{"formula": "In3P2Sb", "sg": "P3m1", "case": "+2% (0001) biaxial strain", "xc": "LDA", "volume [Å³ per atom]": 28.6}
{"formula": "Nb3Ta2N5", "sg": "C2/m", "case": "pressure: 12 GPa", "xc": "SevenNet-l3i5 (machine-learned potential)", "volume [Å³ per atom]": 10.6}
{"formula": "WMoO6", "sg": "Imma", "xc": "PBEsol", "volume [Å³ per atom]": 13.9}
{"formula": "Ga2SeS", "sg": "P3m1", "case": "P3m1 site ordering, fraction of unlike pairs = 17%", "xc": "PBE+D3(BJ)", "volume [Å³ per atom]": 23.1}